Task: estimate the HISS + transition-state theory with r2SCAN prefactors result for H at an interstitial site in amorphous Ga-Zn oxide (Ga:Zn = 5:1 at. ratio) (structure 6, 174 atoms per cell) (remark: a learned potential made the glass; the activation energy is too high, to judge by measurements).
Answer: log10 of the diffusion pre-exponential factor D0 in cm²/s, charge state +1, 100 to 400 °C -0.7

Task: estimate the HSE06 + transition-state theory with r2SCAN prefactors result for H at an interstitial site in amorphous In-Zn oxide (In:Zn = 1:5 at. ratio) (structure 2, 150 atoms per cell) (remark: a learned potential made the glass; the activation energy is too high, to judge by measurements).
Answer: log10 of the diffusion pre-exponential factor D0 in cm²/s, charge state +1, 100 to 400 °C -1.0

Q: What does r2SCAN + transition-state theory give for V_O in a-In-Zn-O (In:Zn = 5:1) (structure 6, 174 atoms per cell) (remark: a learned potential made the glass; not checked against measurements)?
A: The log10 of the diffusion pre-exponential factor D0 in cm²/s, charge state +2, 100 to 400 °C is -0.9.